Simulation summary

gas-phase electron-impact dissociative ionization AsFBr$_2$ + e⁻ → Br⁺ + AsFBr + 2e⁻ | CCSD(T)//ωB97X-D3(BJ) (remark: not checked against measurements) | minimum energy thermochemically required for the reaction at 0 K 14.32 eV
wurtzite-type AlN with magnesium substituted on 16.7% and hafnium on 16.7% of the cation sites, (0001)-oriented film at 0% biaxial strain, single Al$_{32}$Mg$_8$Hf$_8$N$_{48}$ special quasirandom structure | DFT (LDA) (remark: not checked against measurements) | unit-cell edge length a 3.219 Å | unit-cell parameter c 4.984 Å
gaseous NiF, name: nickel monofluoride | ωB97X-D3(BJ) | zero-point energy correction 0.037 eV | harmonic frequency 599 1/cm
gaseous TeHBr, name: bromohydridotellurium | ωB97X-D3(BJ) | Te–H interatomic distance 1.652 Å | Te–Br interatomic distance 2.469 Å | θ_Br-Te-H 94 °
InGaZnO$_4$ (amorphous, quench rate = 3 K/ps), O atom (bonded to 2 In, 1 Ga and 1 Zn; 2.81 Å from the defect) at interstitial H (charge -1; as H on metal; nearest metals In at 1.9 Å, In at 2.0 Å, Ga at 2.7 Å, Ga at 2.8 Å and Zn at 3.0 Å) | HSE06 on r2SCAN geometries (remark: such values missed their lab check; a learned potential made the glass; usually not the lowest form at this charge; the sign means little, as η is near 1) | ¹⁷O quadrupolar coupling constant C_Q -2.18 MHz
gaseous YCl3(thf), thf: tetrahydrofuran | PBE0-D3(BJ) | μ 7.45 D | E(HOMO) -8.39 eV | theoretical E$_{gap}$ (HOMO-LUMO) 7.58 eV | zero-point vibrational correction 320.4 kJ/mol | standard-state entropy at 298 K 493 J/(mol K) | harmonic wavenumber of the strongest infrared band 361 1/cm
tBuCOOH adsorbed on amorphous HfO2 with 6.7 OH per nm², coverage 0.84 per nm², reacted: split into C5H9O2 (on Hf) and H (on O), 1 O-H bond opened | ωB97M-V//r2SCAN+rVV10 (remark: not checked against measurements; one small patch, and a learned potential made the glass; other products may be lower) | E$_{ads}$ for reactive adsorption from the gas phase (negative if exothermic) -1.74 eV
Si–N bond-breaking reaction between H$_3$PO$_4$ and Si(NHSiH$_3$)$_2$F-NHSiH$_3$ (silicon nitride in the cluster approximation) under aqueous conditions, 3 added explicit waters, c(etchant) = 1 mol/L, along the associative path | ωB97M-V/C-PCM//B3LYP-D4 (remark: this method missed its lab check) | ΔG of the reactant complex vs. separated reactants (25 °C) 33.3 kJ/mol | ΔG‡(TS1) vs. separated reactants (Si–O formation, 25 °C) 42.8 kJ/mol | free energy of intermediate 1 (adduct) at 25 °C with respect to the separated reactants 37.7 kJ/mol | Gibbs free energy of the second transition state (H transfer) relative to the separated reactants at 25 °C 47.1 kJ/mol | ΔG(separated reactants → adduct Int2) at 25 °C 9.9 kJ/mol | relative free energy ΔG of the adduct INT3 at 25 °C with the separated reactants as reference 6.8 kJ/mol
Cu (space group Fm$\bar{3}$m, no. 225), step running along the [001] direction on the (110) facet, no reconstruction, monolayer-high, from the (430) vicinal surface with 8.8 Å wide terraces | DFT-PBEsol (remark: rough, as it depends on the slab's thickness; such dipoles came out smaller than the few measured ones) | electric dipole moment of one repeat length of step (positive for work function change ΔΦ < 0) 0.023 D
bare Ir(111), Si atom (in Br2Si; bonded to 2 Br, and to 2 Ir of the surface) of reacted SiBr4 (split into Br2Si (on Ir) and 2 × Br (on Ir)), coverage 0.98 per nm² | RPBE ΔSCF on r2SCAN+rVV10 geometries (remark: its lab check passed, but had no case like this; other products may be lower) | binding energy of the Si 2p3/2 photoemission line (zero at the Fermi level, calibrated using one measured line) 100.25 eV
Mo growth on Mo(110) by thermal ALD, half-cycle A: Mo(C$_6$H$_6$)(CO)$_3$, half-cycle B: HCHO, doses: 10 Pa for 2 s then 100 Pa for 10 s, with 5 s purges | a mean-field microkinetic model on RPBE//rev-vdW-DF2 (worse than guessing on published processes) (remark: this model missed its lab check; the model has no sink for the precursor's carbon, so any that stays limits growth; saturation is unsure, as dense layers rebuild the surface; no growth of Mo, with solid C favoured; that may be false, as this functional puts deposition too far uphill) | net areal density of Mo atoms added per cycle at 100 °C 0.00 atoms/nm²
MoOCl$_4$ adsorbate on a fluorinated α-Al$_2$O$_3$(0001) slab, 15.3 bridging F atoms/nm², molecularly adsorbed at 0.73 per nm² | RPA@PBEsol//r2SCAN+rVV10 (remark: not checked against measurements) | energy of adsorption, negative when adsorption is favorable -0.31 eV
gas-phase dissociative ionization e⁻ + AsMe2Ph → AsMe2⁺ + Ph + 2 e⁻ | B2GP-PLYP-D3(BJ)//ωB97X-D3(BJ) (remark: not checked against measurements) | minimum energy thermochemically required for the reaction at 0 K 11.10 eV
gas-phase ion-pair formation e⁻ + InMe(OAc) → InMe⁺ + OAc⁻ + e⁻ | PBE0-D3(BJ)//ωB97X-D3(BJ) (remark: not checked against measurements) | minimum energy thermochemically required for the reaction at 0 K 7.05 eV
the gas-phase dissociative ionization e⁻ + Htfac → CF3C(OH)CHC(O)CH2 + H⁺ + 2 e⁻, parent molecule: trifluoroacetylacetone (enol) | PBE0-D3(BJ)//ωB97X-D3(BJ) | minimum energy thermochemically required for the reaction at 0 K 17.57 eV
amorphous In-Ga-Zn oxide (In:Ga:Zn = 3:1:2), Zn atom (bonded to 4 O; 3.64 Å from the defect) at an O vacancy holding two H (charge 0; as two H on metals; the missing O was bonded to 4 In; nearest metals In at 1.9 Å, In at 2.2 Å, In at 2.4 Å, In at 2.4 Å and Ga at 3.4 Å) | DFT (r2SCAN) (remark: such values missed their lab check; a learned potential made the glass) | zinc-67 quadrupolar coupling C_Q 25.6 MHz | electric field gradient asymmetry parameter 0.70
single Cl-for-O substitution in an amorphous oxide with cation composition In:Ga:Zn = 1:3:2 | DD-PBE0 (remark: a learned potential made the glass; not checked against measurements) | intersite standard deviation of the energy change on filling the oxygen vacancy (per ½Cl$_2$ consumed, vacant site charge 0, filled site charge +1, ε$_F$ at the CBM) 0.46 eV | intersite standard deviation of the energy change on filling the oxygen vacancy (per ½Cl$_2$ consumed, vacant site charge +2, filled site charge +1, ε$_F$ at the CBM) 0.64 eV
Ru(acac)3 adsorbed on hydroxylated monoclinic ZrO2(-111), with 4.5 bridging OH per nm², molecularly adsorbed at 0.56 per nm² | r2SCAN+rVV10 (remark: partly dissociated, with a bond stretched by over 18%; a bond of the surface opens) | d$_{min}$(O_ads-Zr_surf) 2.33 Å | d$_{min}$(Ru_ads-O_surf) 2.06 Å | closest H···O hydrogen-bonding contact, surface O-H as donor 1.96 Å | largest change in Ru-O bond length on adsorption 2.087 Å | largest change in C-O bond length on adsorption 0.012 Å
an O dangling bond (backed by one Ge) near the interface of GeO2 on Ge(001), 5.0 Å into the amorphous GeO2 from interface 2, total charge 0, reaction: O-H + H′2 → O-H′ + HH′ | hybrid DFT (HSE06) (remark: one path at one site in one model; not checked against measurements) | IS energy vs. isolated neutral passivated site + H$_2$(g) -0.01 eV | energy at the top of the reaction barrier, taking the isolated uncharged passivated site plus H$_2$ in vacuum as zero 2.85 eV | final-state energy minus the summed energies of the separate neutral passivated site and gas-phase H$_2$ molecule -0.01 eV
[PtCl(H2O)3]⁺ + Cl⁻ ⇌ [PtCl2(H2O)2] + H2O in water | ωB97M-V/SMD//B3LYP-D4 with 12 explicit outer waters (remark: this method missed its lab check; the method's mean absolute error on like measurements is 1.8 log units) | log K for binding at 25 °C 3.5 | standard Gibbs free energy of reaction at 25 °C -19.8 kJ/mol
SiClF$_2$ on Ru/Si-terminated RuSi(110) (CsCl prototype) | optB88-vdW//rev-vdW-DF2 (remark: the same calculation in rev-vdW-DF2 missed its lab check) | formation energy with HF(g), SiH$_4$(g), HCl(g) and H$_2$(g) as reference species -4.78 eV
free-standing WSi$_2$N$_4$ monolayer with W at the Si site | rev-vdW-DF2 (remark: not checked against measurements) | formation energy when neutral (from bcc W and diamond-structure Si) 5.13 eV
(2×1) Si(100) with H on every dimer atom, one each, after 0.8 nm⁻² of the H is displaced by Cl, periodic surface cell, 1.18 nm² in area | RPBE//r2SCAN+rVV10 (remark: r2SCAN+rVV10 missed its lab check on level shifts) | vacuum level shift relative to the unmodified surface, referenced to the electrostatic potential deep in the slab 0.20 eV
gaseous CF2CCHC(CF2)OH, 10 Pa partial pressure, N$_2$ buffer gas at 100 Pa | unimolecular rate theory on PBE0-D3(BJ) (remark: the same calculation in ωB97M-V missed its lab check on main-group rates; faster routes may be missing) | log10 of an upper bound on the total one-step unimolecular decomposition rate in s⁻¹ at 100 °C -29.1 | log10 of an upper bound on the total one-step unimolecular decomposition rate in s⁻¹ at 200 °C -19.4 | log10 of an upper bound on the total one-step unimolecular decomposition rate in s⁻¹ at 300 °C -13.1 | log10 of an upper bound on the total one-step unimolecular decomposition rate in s⁻¹ at 400 °C -8.6 | temperature for an upper-limit total one-step unimolecular decomposition rate of 0.01 s⁻¹ 630 °C